{"compound": "Y5GeS5", "space_group": "C2/m", "method": "r2SCAN", "46 component of the elastic stiffness tensor in Voigt notation [GPa]": -0.3}
{"compound": "Sr2PuHfO6", "space_group": "C2/m", "method": "r2SCAN", "magnetization [T]": 0.32}
{"compound": "Ca₂Ru₂Zn", "space_group": "Immm, #71", "method": "r2SCAN", "Im ε_inter at ħω = 0.5 eV": 6.9, "Im ε_inter at ħω = 0.75 eV": 23, "Im ε_inter at ħω = 1 eV": 19, "Im ε_inter at ħω = 1.25 eV": 15, "Im ε_inter at ħω = 1.5 eV": 15, "Im ε_inter at ħω = 2 eV": 19}
{"compound": "SmBi₂O₄Br", "space_group": "P4/mmm, #123", "method": "r2SCAN", "bulk modulus K [GPa]": 72}
{"compound": "YSc₂ZrS₄", "space_group": "P2/m, #10", "method": "r2SCAN", "bulk modulus K [GPa]": 112}
{"compound": "La₂CuInSe₅", "space_group": "Cmc2₁, #36", "method": "r2SCAN", "convex hull distance ΔE_hull [meV/atom]": 43, "cohesive energy per atom [eV atom⁻¹]": 4.49, "D_calc [g/cm³]": 6.42}
{"compound": "In2Te3", "space_group": "P-3m1", "method": "r2SCAN+rVV10", "In 5s projected DOS at the Fermi level (states/eV per In atom)": 0.069, "In 5p projected DOS at the Fermi level (states/eV per In atom)": 0.050, "Te 5s projected DOS at the Fermi level (states/eV per Te atom)": 0.009, "Te 5p projected DOS at the Fermi level (states/eV per Te atom)": 0.52}
{"compound": "Rb2K3LiI6", "space_group": "C2/m", "method": "r2SCAN+rVV10", "formation energy from the elements [eV atom⁻¹]": -1.61}
{"compound": "Sc₃CrAl₃Si₂", "space_group": "P-62m, #189", "method": "r2SCAN", "bulk resistivity times mean free path along the axis where the product is largest [×10⁻¹⁶ Ω m²]": 86.5}
{"compound": "high tridymite (silica)", "observed": "SiO2 (amorphous): bulk modulus 38 GPa (293 K)", "method": "r2SCAN", "bulk modulus K [GPa]": 158}
{"compound": "Sc₂Zn₆Sn₃", "space_group": "P-62m, #189", "method": "r2SCAN", "unscreened plasma energy of the conduction electrons [eV]": 2.63, "lowest plasmon energy ħω_pl [eV]": 13.71, "localized surface plasmon resonance quality factor −ε1/ε2 at 633 nm": 0.11, "solar absorptance αs (opaque) [%]": 37, "VLT (10 nm film) [%]": 11, "width of the hyperbolic region [eV]": 0.00}
{"compound": "KNaCmTaO₅", "space_group": "P4/nmm, #129", "method": "r2SCAN shifted to the HSE06 gap", "refractive index n (λ → ∞)": 1.86, "electronic part of the relative permittivity (εel)": 3.46, "refractive index at 589 nm": 1.89, "Δn(λ → ∞)": 0.011, "birefringence at a wavelength of 589 nm": 0.014, "νd": 42}
{"compound": "Ca₃Zn₂In₄", "space_group": "C2/m, #12", "method": "r2SCAN", "Drude plasma energy ħΩ_p [eV]": 3.37, "root-mean-square Fermi velocity [×10⁵ m/s]": 6.11, "bulk resistivity × electron mean free path [×10⁻¹⁶ Ω m²]": 29.4, "minimum plasma frequency [eV]": 2.82, "ωp,max [eV]": 4.13, "ρ0λ along the best axis [×10⁻¹⁶ Ω m²]": 19.5}
{"compound": "Ta₅Co", "space_group": "C2/m, #12", "method": "r2SCAN", "average volume of tantalum atoms by Bader partitioning [Å3]": 17.2, "average volume of cobalt atoms by Bader partitioning [Å3]": 15.4}
{"compound": "TiPtCu", "space_group": "Cmcm, #63", "method": "r2SCAN", "Ti 3d projected DOS at the Fermi level (states/eV per Ti atom)": 1.23, "Pt 5d projected DOS at the Fermi level (states/eV per Pt atom)": 0.20, "Cu 3d projected DOS at the Fermi level (states/eV per Cu atom)": 0.10}
{"compound": "BaIrAl₂", "space_group": "R-3m, #166", "method": "r2SCAN", "unscreened plasma energy of the conduction electrons [eV]": 4.76, "lowest principal unscreened plasma frequency [eV]": 1.88, "lowest plasmon energy ħω_pl [eV]": 3.47, "width of the transparency window above the plasmon [eV]": 0.00, "localized surface plasmon resonance quality factor −ε1/ε2 at 633 nm": 0.20, "solar absorptance αs (opaque) [%]": 47}